Simulation summary

Calculations on the (001) surface of Pt2Ni (I4/mmm) (16.5 Å film) with HSEsol yield a theoretical E$_{gap}$ of 0.00 eV.